Calculated properties

Cu2Al3 in P-3m1, off-center Cl on Al's site, the 2d Al site; DFT-PBEsol (remark: not checked against measurements; a lower pair with a displaced host atom isn't counted; only metastable, as the same atoms are lower as a pair); formation energy relative to that of Cl's most stable site (extreme Cu-rich limit, where a native defect costs no energy) 0.11 eV
AuAl2 in Fm-3m, interstitial Cl, having pushed one Au off its site; DFT (r2SCAN) (remark: not checked against measurements); formation energy relative to that of Cl's most stable site (extreme Au-rich limit, where a native defect costs no energy) 1.05 eV; formation energy relative to that of Cl's most stable site (extreme Al-rich limit, where a native defect costs no energy) 1.52 eV; formation energy relative to that of Cl's most stable site (chemical potentials midway between their two extremes) 0.59 eV